Sr2PdO4(010) (space group Pbam, no. 55), t_film = 4.9 Å | HISS+SOC | ionisation energy: 5.19 eV
Ni2Ag2Cu2Al9 (space group P3m1, no. 156), neutral missing aluminum atom (site 6 of 9), 45-atom supercell | PBEsol | electronic DOS in a window of about ±0.4 eV centered on the Fermi energy: 0.218 states/eV per atom
ZrIrSn (space group P-62c, no. 190) | r²SCAN+SOC | electronic DOS in a window of about ±0.4 eV centered on the Fermi energy: 0.323 states/eV per atom
YB4(101) (space group P4/mbm, no. 127), t_film = 3.5 Å | r2SCAN | surface energy γ: 2.36 J/m2
InSiS3, neutral Si-on-In antisite in a sheet, 30-atom cell | r2SCAN | thickness excluding van der Waals radii: 8.706 angstrom | average outward movement of the atoms coordinating the defect site: -0.151 angstrom | max. displacement of host atoms: 0.461 angstrom
ordered CaMg0.5Zn1.5 (space group P6_3/mmc, no. 194), substitutional cadmium impurity at the magnesium site, 1 of 6 replaced | PET-MAD-S 1.6 (machine-learned potential) | substitutional energy: -0.40 eV
α-cristobalite BeF2(001) (space group P4_12_12, no. 92), t_film = 8.3 Å | v2-sregTM | E_vac − E_CBM: 2.66 eV
Ir5Rh4(001) (space group Immm, no. 71), t_film = 11.4 Å | r²SCAN+D3(BJ)-ATM+SOC | E_vac − E_F: 5.48 eV